cubic SnRuMn₂ (F4̄3m) (moments aligned ↑↑↓↓) was studied in r2SCAN, where its electronic density of states near the Fermi level (within about 0.4 eV) equals 0.625 states/eV per atom and its largest atomic spin magnetic moment equals 3.844 μ_B.

trigonal W₃CrC₂N₂ (P3m1) was studied in r2SCAN, where its lattice parameter along the a axis equals 2.834 angstrom, its unit-cell parameter c equals 11.22 angstrom, its mass per unit volume equals 13.95 g/cm3 and its nearest-neighbor distance averaged over all atoms equals 2.125 angstrom.

trigonal Al₃CuAg₂ (P3m1) was studied in PET-MAD-S 1.6 (machine-learned potential), where its ΔHf equals 0.00 eV per atom.

orthorhombic AuRbCsBr₄ (Pmmm) was studied in LDA, where its atomic volume equals 34.9 Å³ per atom.

tetragonal HgPbSe₂ (I4̄2d) was studied in r2SCAN, where its lowest optical-branch frequency at the BZ center (negative for an imaginary mode) equals 17.30 cm-1.

Within r2SCAN+D3(BJ)-ATM, Ca2P2O7 (C2/m) is found to have a harmonic average of the effective mass of holes over crystal directions of 2.537 m0.

Within r2SCAN, TaVCo2 (P21/m) (at 4 GPa) is found to have an electronic density of states near the Fermi level (within about 0.2 eV) of 0.581 states/eV per atom.

Within EV93, rhombohedral Hg₂Cd₂MgSe₅ (R3m) is found to have an electron effective mass m* of 0.07 m0.

orthorhombic HfAg₃NaS₄ (Imm2) was studied in PET-MAD-S 1.6 (machine-learned potential), where its atomic volume equals 26.6 Å³ per atom.

Within r2SCAN, Ba2TlNbO6 (R-3) is found to have an electron effective mass m* of 0.35 m0.

Within r2SCAN, hexagonal AuAgEu₂As₂ (P6̄m2) is found to have an atomic volume of 23.5 Å³ per atom.

tetragonal Cd₄Fe₃Ru (P4/mmm) was studied in PBEsol+SOC, where its magnetic moment per atom equals 1.01 μ_B/atom.

Within PET-OMAD-S (machine-learned potential), tetragonal Al₆CuCoPt₄ (I4/mmm) (+1% isotropic strain within the (001) plane) is found to have an E_strain of 0.999 meV atom⁻¹ and a mean in-plane normal stress in the tension-positive convention of 1.245 GPa.

Within HSE06+D3(BJ), Ti2SnPtS8 (P2/m) is found to have a calculated lowest direct bandgap of 1.260 eV.

Within PBEsol+DMFT, D022 NbAl3 (I4/mmm) (-1% biaxial strain in the (110) plane) is found to have a largest persistent d-electron local moment in the paramagnet of 0.071 μ_B, a highest instantaneous on-site magnetic moment of the d electrons of 1.697 μ_B and a QP mass enhancement of 1.089.

Within PET-OMat-S (machine-learned potential), tetragonal Zn₂IrSc₃ (P4/mmm) is found to have a Hill shear modulus of 41.88 GPa, an E_VRH of 109.3 GPa, an elastic stiffness coefficient c11 of 123.3 GPa, an elastic stiffness coefficient c12 of 84.35 GPa, an elastic stiffness coefficient c13 of 76.56 GPa and an elastic stiffness coefficient c33 of 117.3 GPa.

Within BEEF-vdW, tetragonal NiPt₅GeSi₂ (I4̄m2) is found to have an atomic volume of 16.0 Å³ per atom.

cubic Zn₃CoEu (Pm3̄m) (at a pressure of 15 GPa) was studied in PBEsol, where its electronic density of states near the Fermi level (within about 0.2 eV) equals 0.875 states/eV per atom, its near-EF spin polarization equals 57.17 % and its largest atomic spin magnetic moment equals 6.521 μ_B.

Within PBEsol, tetragonal NiPt₅ (P4/mmm) (ferromagnetically ordered) (remark: doubtful) is found to have a magnetic moment per atom of 0.16 μ_B/atom.

HfTa6P4 (P-6m2) was studied in PBEsol, where its lowest optical-branch frequency at the BZ center (negative for an imaginary mode) equals 28.91 cm-1.

Within r2SCAN, rhombohedral Cu₇W₆ (R3̄m) is found to have an electronic density of states near the Fermi level (within about 0.4 eV) of 0.666 states/eV per atom.

Within r2SCAN, Hg2Mg3S4Se (R3m) is found to have a mass per unit volume of 4.584 g/cm3, a nearest-neighbor distance averaged over all atoms of 2.487 angstrom, a lattice parameter along the a axis of 4.122 angstrom, a unit-cell parameter c of 50.31 angstrom and a ⟨dNN⟩ (Hg site, 4-fold coordination) of 2.568 angstrom.

monoclinic Ge₂TeSe₆ (C2/m) ((010) biaxial strain, ε∥ = +1.6%, ε⊥ = 0) was studied in HSE06, where its calculated energy band gap equals 0.00 eV.

BaCu2O2 (I41/amd) (on the lattice of SrCu2O2) was studied in optB88-vdW, where its electron effective mass m* equals 0.29 m0.

LiTaS3 (Pnma) was studied in GW (G0W0@r2SCAN), where its calculated lowest direct bandgap equals 1.344 eV.

trigonal Al₃Co₂ (P3̄m1) was studied in PET-OMat-S (machine-learned potential), where its Hill shear modulus equals 74.90 GPa, its E_VRH equals 189.9 GPa, its elastic stiffness coefficient c11 equals 232.5 GPa, its elastic stiffness coefficient c12 equals 94.41 GPa, its elastic stiffness coefficient c13 equals 74.96 GPa and its elastic stiffness coefficient c33 equals 272.4 GPa.

Within AM05, Mo2GaC (P-6m2) (remark: doubtful: the average over energy may be far from the value at the Fermi level itself, and can even change the other way) is found to have an electronic density of states near the Fermi level (within about 0.2 eV) of 0.571 states/eV per atom.

rhombohedral CoPbC₂O₆ (R3̄m) was studied in optB88-vdW (remark: doubtful: it includes the strain energy of another functional's geometry), where its ΔHf equals -1.34 eV per atom.

Within SevenNet-0 (machine-learned potential), Zr3Pt2Ni (P21/m) is found to have a ΔHf of -0.84 eV per atom.

Within r2SCAN, tetragonal CoPbS₂ (P4/nmm) (antiferromagnetic order between adjacent (110) planes) (remark: doubtful: it includes the strain energy of another functional's geometry) is found to have an energy difference ΔE relative to the calculation started from ferromagnetic (FM) order of -55.30 meV per Co atom.

hcp Cu was studied in r2SCAN, where its elastic stiffness coefficient c13 equals 100.6 GPa, its elastic stiffness coefficient c33 equals 286.5 GPa, its elastic stiffness coefficient c44 equals 46.08 GPa, its Poisson's ratio (Voigt–Reuss–Hill average) equals 0.350, its vL (polycrystal) equals 5.048 km/s and its speed of sound (shear waves, polycrystal) equals 2.427 km/s. In experiments on Cu (Fm-3m), the Poisson's ratio is 0.35 (annealed), the longitudinal speed of sound is 4660 m/s, or 4.66 km/s (sheet, grade M-1, acoustic wave velocities) and the transverse speed of sound is 2325 m/s (298 K, annealed).

Within EAM (force field), tetragonal TiTa (P4/nmm) (+3% isotropic strain within the (100) plane) is found to have an E_strain of 12.18 meV atom⁻¹ and a mean in-plane normal stress in the tension-positive convention of 3.687 GPa.